At the DD-RSH-CAM with spin-orbit coupling level, ZnInGaO₄ (R3m) shows a calculated Eg of 4.41 eV. As measured, ZnInGaO4 (R-3m) has a band gap of 3.5 eV (single crystal).